Computed values

At the PBE+D3(BJ) level, a N_C center (site 2 of 5) in SiC (carborundum) in P3m1, No. 156 (1 out of 20) (remark: doubtful: it includes the strain energy of another functional's geometry) shows a substitution energy of -0.39 eV.
According to PET-OMat-S (machine-learned potential), a Nb_Sn center in TiSnS4 in P2/m, No. 10 (1 out of 4) (remark: doubtful: it includes the strain energy of another functional's geometry) has a substitution energy of -1.96 eV.
According to MACE-MPA-0 (machine-learned potential), I substituting for Te (site 1 of 4) in NbWSe2Te2 in P3m1 (1 in 12) (remark: doubtful: it includes the strain energy of another functional's geometry) has a substitution energy of 1.01 eV.
At the DFT (PBEsol) level, a Zn_Cd center in spinel cadmium aluminum oxide in Fd-3m, No. 227 (1 out of 8) (remark: doubtful: it includes the strain energy of another functional's geometry) shows a substitution energy of -1.24 eV.
At the r2SCAN+D3(BJ) level, a S_Se center (site 1 of 3) in NbMoSe3Te in P3m1, No. 156 (1 out of 12) (remark: doubtful: the cells may differ in a second way, such as a distortion that only some of them made, so their differences needn't come from the stated change) shows a substitution energy of -0.36 eV.
At the PET-MAD-S 1.6 (machine-learned potential) level, Ta substituting for W in WO3 in Im-3 (1 in 8) shows a substitution energy of -0.89 eV.
According to PET-MAD-S 1.6 (machine-learned potential), a Bi_Sb center (site 1 of 2) in Ge2Sb2Te5 (GST225) in Cm, No. 8 (1 out of 8) has a substitution energy of -0.27 eV.
At the PET-OMat-S (machine-learned potential) level, a Zn_Al center (site 1 of 4) in NaZrAl4 in Pm, No. 6 (1 out of 16) shows a substitution energy of 0.20 eV.
At the DFT (PBE) level, a Zn_Pt center in Pt2Si3 in P6_3/mmc, No. 194 (1 out of 12) shows a substitution energy of 2.17 eV.
According to PET-OMat-S (machine-learned potential), an Ag_Pd center in Co3Pd in Pmm2, No. 25 (1 out of 8) has a substitution energy of 1.08 eV.
At the PET-MAD-S 1.6 (machine-learned potential) level, an In_Mg center (site 2 of 3) in ordered Mg0.5Zn0.5O in Cm, No. 8 (1 out of 6) shows a substitution energy of 3.80 eV.
At the r2SCAN+D3(BJ) level, a P_O center in orthorhombic mercury monoxide (1 out of 16) shows a substitution energy of 2.08 eV.
At the DFT (PBEsol) level, Te substituting for I in Ca3PI3 in I4132 (1 in 12) shows a substitution energy of 2.18 eV.
According to r2SCAN meta-GGA, a Te_Se center in NiAsSe in P2_13, No. 198 (1 out of 8) (remark: doubtful: it includes the strain energy of another functional's geometry) has a substitution energy of 0.54 eV.
At the DFT (PBE) level, a Sb_S center (next to 3 Hg and 1 Zn) in MgHgZn2S4 in P3m1, No. 156 (1 out of 16) shows a substitution energy of 1.80 eV.
At the DFT (PBEsol) level, an As_Ge center (next to 6 Li) in Li2SrHfGe2 in P-62m, No. 189 (1 out of 12) shows a substitution energy of -0.79 eV.
According to DFT-LDA, Ta substituting for W (site 2 of 4) in W4Se5Te3 in Pm (1 in 8) (remark: doubtful: it includes the strain energy of another functional's geometry) has a substitution energy of -0.68 eV.
At the SevenNet-0 (machine-learned potential) level, a Bi_Si center (site 2 of 5) in Si5CGe4 in R3m, No. 160 (1 out of 15) shows a substitution energy of 1.14 eV.
At the r2SCAN+rVV10 level, a Cu_Zn center in hexagonal zinc thioindate in P6_3mc, No. 186 (1 out of 6) (remark: doubtful: it includes the strain energy of another functional's geometry) shows a substitution energy of 1.92 eV.
At the DFT (PBEsol) level, a Pb_Mg center (next to 12 Mg) in LiMg2 in P-3m1, No. 164 (1 out of 16) (remark: doubtful) shows a substitution energy of -0.38 eV.
At the MACE-MPA-0+D3(BJ) (machine-learned potential) level, In substituting for Hf in HfSnO4 in Cmmm (under -0.8% of biaxial strain in the (010) plane ({110} on the underlying tetragonal axes), 1 in 4) shows a substitution energy of 7.33 eV.
According to DFT (PBEsol), a Ge_As center in CuPt-type GaAs0.5Sb0.5 (1 out of 7) has a substitution energy of 0.69 eV.
At the SCAN level, a W_Mo center (site 1 of 3) in TiMoN2 in P-6, No. 174 (1 out of 9) (remark: doubtful: it includes the strain energy of another functional's geometry) shows a substitution energy of 0.30 eV.
At the DFT (PBE) level, a La_Y center (10-fold site) in Y4As2S3 in P-6m2, No. 187 (1 out of 12) (remark: doubtful: it includes the strain energy of another functional's geometry) shows a substitution energy of -0.04 eV.
According to DFT (PBE), a Cd_In center (site 2 of 5) in In5Al3P4As4 in P1, No. 1 (1 out of 10) (remark: doubtful: it includes the strain energy of another functional's geometry) has a substitution energy of 0.79 eV.
At the PET-OMat-S (machine-learned potential) level, Y substituting for Gd in GdCo5 in P6/mmm (1 in 6) (remark: not the ground state) shows a substitution energy of -0.20 eV.
According to r2SCAN meta-GGA, a Ga_Si center (next to 5 Ge and 5 W) in WGeSi in Cm, No. 8 (1 out of 12) has a substitution energy of 0.23 eV.
At the PET-OMat-S (machine-learned potential) level, a B_C center (next to 4 Si) in ordered Si0.5Ge0.5C in P-4m2, No. 115 (1 out of 16) shows a substitution energy of 1.68 eV.
At the PET-OMat-S+D3(BJ) (machine-learned potential) level, a Te_S center (site 5 of 5) in Hf3S5Se in P3m1, No. 156 (1 out of 20) shows a substitution energy of 1.47 eV.
At the DFT (PBE) level, a P_O center (next to 1 Ir) in Ba2IrO4 in I4/mmm, No. 139 (1 out of 20) (remark: doubtful: it includes the strain energy of another functional's geometry) shows a substitution energy of 4.47 eV.
According to MACE-MPA-0 (machine-learned potential), an As_S center in CdS (cadmium monosulfide) in I-4m2, No. 119 (biaxial ε∥ = -0.5% on (001), doping level 1/16) has a substitution energy of 1.45 eV.
At the DFT (PBE) level, Zn substituting for Ga (site 2 of 2) in ScGa2AlO6 in R3 (1 in 8) shows a substitution energy of 2.90 eV.